Computed values

[r2SCAN with semicore states] amorphous gallium-zinc oxide (2:1 Ga:Zn), 24 Zn atoms, undefected host, quenched structure no. 3 (remark: such values missed their lab check; a learned potential made the glass): average magnitude of the ⁶⁷Zn quadrupole coupling constant C_Q over all Zn atoms = 24.3 MHz, magnitude of the ⁶⁷Zn quadrupole coupling constant C_Q averaged over the 16 atoms with 4 O nearest neighbors = 24.9 MHz, magnitude of the ⁶⁷Zn quadrupole coupling constant C_Q averaged over the 5 atoms with 5 O nearest neighbors = 20.2 MHz
[HSE06 ΔSCF on r2SCAN+rVV10 geometries] bare β-Si3N4(0001), C atom (bonded to O and 2 Co, and to N of the surface) of intact adsorbed dicobalt hexacarbonyl tert-butylacetylene, coverage 0.67 per nm² (remark: its lab check passed, but had no case like this; the surface is metastable, as it has a lower form; partly dissociated, with a bond stretched by over 18%; at best metastable, as a reacted form is lower; a bond of the surface opens; less sure, as electrons probably drifted into a level that the hole pulls down): C 1s core ionization energy (relative to the vacuum level of the surface with no adsorbate, calibrated using one experimental peak) = 292.20 eV
[transition-state theory on RPBE//r2SCAN+rVV10] α-SiO2 (cristobalite) (101) functionalized with 4.9 NH2 groups per nm², etch step (*O)3Si(NH2) + HF(g) + H2O(g) → (*O)2SiF(NH2) + *OH + H2O(g) (HF breaking the Si-O back bond, with H2O as the proton's relay), A_cell = 1.63 nm² (remark: r2SCAN+rVV10 missed its lab check on barriers; a lower path may exist; the products lie above the transition state; the surface is metastable, as it has a lower form): log₁₀ of the surface reaction rate constant k (s⁻¹) from the adsorbed state at 25 °C = -15.7, log₁₀ of the surface reaction rate constant k (s⁻¹) from the adsorbed state at 250 °C = -4.0, log₁₀ of the surface reaction rate constant k (s⁻¹) from the adsorbed state at 600 °C = 2.3
[binary-encounter-Bethe (BEB) theory on G0W0 levels//ωB97X-D3(BJ)] gaseous AlMe(CF3), name: methyl(trifluoromethyl)aluminium (remark: not checked against measurements): electron-impact total ionization cross section (TICS) at 10 eV = 0.205 Å², electron-impact total ionization cross section (TICS) at 12 eV = 0.536 Å², electron-impact total ionization cross section (TICS) at 15 eV = 1.25 Å², electron-impact total ionization cross section (TICS) at 20 eV = 3.32 Å², electron-impact total ionization cross section (TICS) at 30 eV = 6.81 Å², electron-impact total ionization cross section (TICS) at 50 eV = 9.99 Å²
[r2SCAN on HSE06 geometries] cubic Y2O3, (Zr_Y–H_i) defect complex, charge -1, spin 1/2, on the Y site with 6 O at a mean 2.28 Å, about C1 symmetry, nucleus: Zr with 6 O at 2.15 to 2.26 Å, part of the defect and with the most spin (remark: not checked against measurements): ⁹¹Zr quadrupole coupling constant CQ = -34.4 MHz
[HSE06 ΔSCF on r2SCAN geometries] tetragonal TiSrO3, (V_O–H_i) defect complex, charge +1, on the O site with 2 Ti at 1.96 Å and 4 Sr at 2.67 to 2.85 Å, atom: O with 2 Ti at 1.85 to 2.02 Å and 4 Sr at 2.71 to 2.85 Å, 3.9 Å from the defect (remark: such values missed their lab check; the H fills the vacancy): O 1s XPS chemical shift vs. the equivalent site in the defect-free crystal = 0.35 eV, O 1s core-level binding energy shift relative to the average over O sites in the perfect crystal = 0.34 eV
[B3LYP-D4/C-PCM with no outer waters] [Hf(H2P2O7)(OH)2(H2O)4] dissolved in water, capped trigonal prismatic, singlet, ligand bound by 1 phosphoryl O, protonated at phosphoryl O ×2; ligand, in any protonation state: pyrophosphate: Hf–phosphoryl O bond length = 2.163 Å, shortest Hf–OH bond length = 2.012 Å, largest Hf–O(hydroxido) bond distance = 2.022 Å, shortest Hf–OH2 bond length = 2.239 Å, longest Hf–OH2 bond length = 2.312 Å
[ωB97M-V/SMD//B3LYP-D4] TS1 structure on the aqueous-phase pathway for Al–N scission of AlF2(H2O)-NHAl(OH)2(H2O) (a molecular model of AlN) by the HF2⁻ anion, 3 further explicit waters, etchant at 1 mol/L, a path on which the metal first binds the new group; at this point: Al-F forms: Wiberg bond index of the Al–N bond to the leaving group = 0.49, q_IAO(central Al) = 1.56 e, IAO charge q(N) of the leaving atom = -1.04 e, Wiberg bond index of the forming Al–F bond = 0.12
[optB88-vdW//rev-vdW-DF2] CH on the Si-terminated RhSi(011) surface (MnP type, axes b < a < c) with a precoverage of 12.6 Si per nm², slab cell with a surface area of 1.58 nm² (remark: the same calculation in rev-vdW-DF2 missed its lab check on clean surfaces; the search may have missed a lower arrangement of the layer): formation energy relative to CH4(g) and H2(g) = 0.10 eV, ΔE_ads relative to the clean surface (positive = weaker adsorption) = -1.93 eV
[rev-vdW-DF2] surface reaction cyclo[C(CH2)CHCHCHCH]* → cyclo[C(CH)CHCHCHCH]* + H* over the Si-terminated (210) facet of HfSi (axes b < c < a): transition-state C–H bond length for the bond being broken = 1.60 Å, absolute value of the transition-state imaginary frequency, frozen slab = 1163 cm-1, net QTAIM charge on the adsorbate in the transition state = -1.60 e, zero-point energy contribution to the forward activation barrier = -0.17 eV
[DD-r2SCAN] baddeleyite-type HfO2, (H_i–O_i) defect complex, overall spin moment 1 μB when the defect charge is -2, 0 μB when it is -3, metastable arrangement when it is -3 (remark: one charge is never the lowest (negative U); the pair isn't bound at some charges): offset ΔQ of the potential energy curve minima for charge states -2 and -3 = 9.95 amu^½ Å, max. atomic displacement, -2/-3 = 1.01 Å
[r2SCAN+rVV10] isolated Pb adatom on H-terminated Si(100)-(2×1) (one H per dimer atom): adatom–H bond length (shortest) at the lowest-barrier diffusion transition state = 2.23 Å, Δz from the clean surface's topmost atom, at the saddle point of the hop with the lowest activation energy = 1.18 Å, Bader charge at the saddle point of the lowest-barrier hop = 0.28 e, adatom spin moment magnitude (Hirshfeld) at the lowest-barrier hopping saddle point = 1.04 μB